{"formula": "Zn4SeS3", "sg": "No. 215", "case": "interstitial Pd (Pd_{i}), chemically ordered alloy", "xc": "DD-RSH-CAM", "nearest-neighbor Pd-S distance (charge state +2) [Å]": 2.63, "nearest-neighbor Pd-Zn distance (charge state +1) [Å]": 2.60, "nearest-neighbor Pd-S distance (charge state 0) [Å]": 2.45}
{"formula": "AuAl", "sg": "P21/m", "case": "C at a vacancy of Au near Au on Al's site, replacing one 2e Al atom whose nearest neighbor is Au at 2.59 Å, cell with β = 92°", "xc": "r²SCAN + defect scattering theory", "remark": "not checked against measurements; less reliable, as a host atom has left its site; may depend on the cell's size", "isotropic average of the dilute-limit defect resistivity per at.% [μΩ cm per at.%]": 44.0, "residual resistivity increase per at.% of defects along [100], dilute limit [μΩ cm per at.%]": 62.8, "residual resistivity increase per at.% of defects along [010], dilute limit [μΩ cm per at.%]": 44.5, "Δρ_0,c per at.% in the dilute limit [μΩ cm per at.%]": 24.8}
{"formula": "SiH3SiHSiH3/TaSi2(10-12) (Si-terminated, Si precoverage 11.8 nm⁻²)", "case": "lateral cell area: 1.53 nm²", "xc": "rev-vdW-DF2", "shortest Si(adsorbate)–Si(surface) bond length [Å]": 2.35, "d_max(Si-H) within the adsorbate [Å]": 1.50, "d_max(Si-Si) within the adsorbate [Å]": 2.36}
{"formula": "Hf2Si2O5N2 (amorphous)", "case": "reaction Hf-N + H2 → Hf-H + H-N of one molecule with one Hf-N bond, at a typical Hf–N linkage of 2.41 Å, target Hf bonded to 5 O and 3 N, leaving N to 2 Si and 2 Hf, with Hf–N–X angles of 90°, 97° and 129°", "xc": "PBE0-D3(BJ) on r²SCAN+rVV10 geometries", "remark": "not checked against measurements; a learned potential made the glass; the search is unsure in glasses with a metal", "energy of the pre-reaction complex relative to the gas-phase molecule and the bare glass [eV]": 0.40}
{"formula": "reaction SiCl4* → SiCl3* + Cl* on Si-terminated C54-TiSi2(111) precovered with 10.3 Cl per nm²", "case": "lateral cell area: 1.36 nm²", "xc": "RPBE//rev-vdW-DF2", "remark": "the layer has a lower arrangement that the search missed; the barrier may be too high, as the path starts above the reactants' lowest state; the surface itself rearranges; counts from the reactant's rearranged layer; the top may be too high, as its layer is in a higher form than the reactant's; may include a further rebuilding of the surface; the barrier may be too low, as DFT didn't follow the whole path", "E_a,app (from the gas-phase reactant) [eV]": 2.91}
{"formula": "tetragonal polymorph of ZrO2 (P42/nmc) with 12.5% of its cation sites taken by Sc and 6.25% by W", "case": "stress-free, Zr26Sc4W2O64 SQS supercell, one configuration", "xc": "r²SCAN+rVV10", "remark": "not checked against measurements", "shortest pseudocubic lattice parameter [Å]": 5.068, "intermediate pseudo-cubic cell parameter [Å]": 5.088, "longest pseudocubic lattice parameter [Å]": 5.201}
{"formula": "HfO2/SiO2 on Si0.75Ge0.25(001) strained to Si", "case": "O atom (bonded to 2 Si at 1.60 to 1.62 Å with an angle of 163°; 3.5 Å from the defect's centre; 2.6 Å into the amorphous SiO2 from the Si0.75Ge0.25/SiO2 interface at the channel's lower face) at a Si dangling bond (backed by two Ge and one Si) with P in place of the Si (charge 0; 0.5 Å into the Si0.75Ge0.25 from the Si0.75Ge0.25/SiO2 interface at the channel's lower face) in a stack", "xc": "HSE06 ΔSCF", "remark": "atoms' shifts narrowly missed their lab check; one small model of the interface; the alloy is an ordered stand-in", "O 1s XPS peak shift on the binding-energy scale, measured from the mean position inside the defect-free amorphous SiO2 covering the top of the channel [eV]": 0.00}
{"formula": "a-In-Zn-O (cation ratio In:Zn = 2:1)", "case": "In atom (neighbours O at 2.03, 2.07, 2.15, 2.21 and 2.33 Å; nearest metal In at 3.10 Å; 2.47 Å from the defect) at an O vacancy (charge +2; the missing O was bonded to 3 In; nearest metals In at 1.9 Å, In at 2.2 Å, In at 2.5 Å, In at 3.0 Å and In at 3.2 Å)", "xc": "HSE06 ΔSCF on r²SCAN geometries", "remark": "not checked against measurements; a learned potential made the glass; without the cell's charged background, about 0.2 eV higher per unit of positive charge", "In 3d core-level binding energy shift relative to the In average in the defect-free film [eV]": 0.25}
{"formula": "the gas-phase abstraction Rh(EtCp)(chd) + CH3 → Rh(cyclo[C(CHCH3)CHCHCHCH])(chd) + CH4", "case": "chd: 1,3-cyclohexadiene", "xc": "ωB97X-D3(BJ)", "entropy change of the reaction at 298 K and 1 bar [J/(mol K)]": 10.8, "ΔZPE_rxn [kJ/mol]": 1.4}
{"formula": "SrTiO3 (amorphous)", "case": "reaction Ti-O + H2 → Ti-H + H-O of one molecule with one Ti-O bond, for the bond with the lowest-energy transition state found", "xc": "rev-vdW-DF2 on r²SCAN+rVV10 geometries", "remark": "barely checked against measurements; a learned potential made the glass; probably about 0.2 eV too low, to judge by coupled cluster on molecules; the search is unsure in glasses with a metal; reducing the cations instead may be far more favourable; the attacked bond doesn't fully break; includes the molecule's move from another atom, where it may react more easily", "activation energy relative to the molecule's lowest-energy state next to the bond [eV]": 0.47}
{"formula": "B3-type ZnO:In with cation-site occupancies of 12.5% In and 6.25% compensating vacancies", "case": "stress-free, Zn39In6O48 SQS supercell, one configuration", "xc": "HSE06 on r²SCAN+rVV10 geometries", "remark": "this method missed its lab check", "computed band-gap energy (counting any defect levels) [eV]": 1.96}
{"formula": "GeAsSe", "sg": "Pnna", "case": "B on Se's site, with the pure elements as reservoirs", "xc": "rev-vdW-DF2 with HSE06 band edges", "remark": "not checked against measurements", "stable charge state q at midgap E_F [e]": 1}
{"formula": "C occupying one Si site near the interface between (11-20)-oriented 4H-SiC and its SiO2 overlayer", "case": "at a depth of 2.1 Å in amorphous SiO2 from interface 2, 4-fold coordinated by O", "xc": "DFT (r2SCAN)", "remark": "one site in one model; includes a wider rearrangement of the stack; involves a charge that breaks a bond of the interface's own; the same calculation in HSE06 missed its lab check", "U_eff (q = 0) [eV]": 0.26}
{"formula": "monoclinic ZrO2", "sg": "No. 14", "case": "Cl-Y pair (Cl_{O}–Y_{Zr}), net charge -1, electron spin 1/2, host O site with 3 bonds to Zr averaging 2.09 Å, symmetry close to C1", "xc": "DD-PBE0 on HSE06 geometries", "total chlorine spin population [electrons]": 0.01, "total oxygen spin population [electrons]": 0.28, "total yttrium spin population [electrons]": 0.00, "total zirconium spin population [electrons]": 0.70}
{"formula": "threefold-coordinated Ga atom with one dangling bond and three N neighbours, near the interface between SiO2 and the polar faces of GaN", "case": "0.7 Å into the GaN from interface 1, the Ga face, (0001), of GaN against SiO2, total charge 0, reaction: among the atoms of Ga-F + H2O, a step that breaks Ga-O, Ga-F and O-H and forms Ga-O, Ga-O and F-H", "xc": "r²SCAN + transition-state theory with a kT/h prefactor", "remark": "one path at one site in one model; a more direct path may be much lower; an end point may not be fully relaxed; may include a change elsewhere in the stack; not checked against measurements", "log10 of the zero-point-energy-corrected forward reaction frequency in Hz (s⁻¹) at 125 °C": -4.3, "log10 of the zero-point-energy-corrected forward reaction frequency in Hz (s⁻¹) at 400 °C": 3.0}
{"formula": "hydroxylated monoclinic HfO2(-111), with 2.3 terminal OH and 2.3 bridging OH per nm²", "case": "band of the O-H stretch of hydrogen-bonded OH bonded to two Hf (the lower in wavenumber of 2 such; one mode per cell) at the reacting site after the step O-H* + SiCl4 → O-SiCl3* + HCl, 1.3 nm² cell", "xc": "DFT-PBEsol", "remark": "the product may have lower forms", "mean bond length ⟨r⟩ of the stretching bonds [Å]": 1.023}